Calculated properties

Compound & Symmetry & Case & experiment & Functional & Remark & Average electron effective mass [mₑ] \\
\hline
Nb$_2$O$_5$ & Pbam & uniaxially strained by +1% along [010] & Nb2O5 (α): electron mass 4 m_e (oxygen-deficient, n-type, Seebeck effect) & PBEsol & - & 0.74 \\
karrooite (MgTi$_2$O$_5$) & - & ε$_{biax}$ = -1% in the (100) plane & - & PBEsol & doubtful & 1.76 \\
YSc2Al2N5 & I4mm & - & - & PBEsol & - & 0.22 \\
HgZn$_7$SeTe$_7$ & Pm & - & - & PBEsol & - & 0.07 \\
CaBaSn$_2$O$_6$ & P4/mmm & - & - & MS2 & - & 0.20 \\
RbTlBi$_2$O$_4$ & C2 & uniaxially strained by -1% along [100] & - & PBE+D3(BJ) & doubtful: the k-points may have missed a band edge, or a crossing of bands & 0.61 \\
hexagonal BN & - & ε$_{biax}$ = -4.5% in the (0001) plane & - & PBE+rVV10L & - & 0.60 \\
NaLiBi$_2$O$_6$ & R3 & - & - & PBEsol & - & 0.52 \\
B1 CaSe & - & uniaxially strained by +1.5% along [110] & - & PBE & doubtful & 0.41 \\
CdZnSc$_4$O$_8$ & F$\bar{4}$3m & P = 20 GPa & - & r2SCAN & - & 0.46 \\
NaLiTaVO$_6$ & R3 & ε$_{biax}$ = +2.4% in the (11$\bar{2}$0) plane & - & GLLB-SC & doubtful & 2.44 \\
In2Ga2AlN5 & R3m & +3% uniaxial strain along [11-20] & - & LDA & - & 0.26 \\
Sc$_2$Se$_3$ & Pnma & ε$_{biax}$ = +2% in the (100) plane & - & revTPSS & - & 0.77 \\
Y3TlZnP4 & P-43m & +0.8% uniaxial strain along [111] & - & PBE & - & 0.67 \\
Sn$_2$ScTaO$_6$ & Amm2 & - & - & PBE & - & 0.40 \\
Ga2SeS & P-6m2 & - & - & LDA & - & 0.14 \\